{"formula": "non-crystalline InGaZnO4", "case": "O atom (bonded to 3 In and 1 Ga; 3.36 Å from the defect) at an O vacancy (charge +2; the missing O was bonded to 1 In, 1 Ga and 1 Zn; nearest metals In at 2.1 Å, Ga at 2.3 Å, Zn at 2.4 Å, In at 3.0 Å and In at 3.4 Å)", "xc": "r²SCAN", "remark": "not checked against measurements; a learned potential made the glass; without the cell's charged background, about 0.2 eV higher per unit of positive charge; with the core hole its sign may differ", "O 1s binding energy shift without final-state effects, relative to the O average in the defect-free film [eV]": 0.27, "defect-induced initial-state shift in the O 1s binding energy of the same atom [eV]": 0.26}